DFT results

Task: estimate the DFT-PBEsol result for a neutral Zr vacancy (next to 12 Zr) in Zr7In (Fm-3m) (32-atom cell, In-rich).
Answer: formation energy 1.87 eV

Q: What does r2SCAN+rVV10+SOC give for the neutral Vac_Se defect in ordered WS1.5Se0.5 (Imm2) (24-atom cell, from the pure elements) (remark: doubtful: it includes the strain energy of another functional's geometry)?
A: The formation energy is 2.97 eV.

Task: estimate the PET-OMat-S (machine-learned potential) result for the neutral Vac_Mn defect (next to 8 Al and 4 Mn) in ordered MnGa0.25Al0.75 (Pmmm) (32-atom cell, from the pure elements).
Answer: formation energy 1.59 eV

Q: What does DFT-HSE06 give for a neutral C interstitial in Hf2CN (R3m) (28-atom cell, from the pure elements) (remark: doubtful: it includes the strain energy of another functional's geometry)?
A: The formation energy is 1.20 eV.

Task: estimate the DFT-PBEsol result for the neutral Vac_Ir defect in TaIr2Cu (I4/mmm) (32-atom cell, from the pure elements).
Answer: formation energy 2.66 eV

Task: estimate the PET-OMat-S+D3(BJ) (machine-learned potential) result for the neutral Br_i defect in WCl3Br (Immm) (30-atom cell, from the pure elements).
Answer: formation energy 0.88 eV

Q: What does SevenNet-l3i5 (machine-learned potential) give for the neutral Vac_N defect (site 1 of 2) in Hf4CN3 (P4/mmm) (32-atom cell, from the pure elements)?
A: The formation energy is 3.45 eV.

Task: estimate the PET-OMat-S (machine-learned potential) result for the neutral Nb_Mo defect (site 2 of 2) in a sheet of NbMo2Se6 (27-atom cell, from the pure elements).
Answer: formation energy -0.40 eV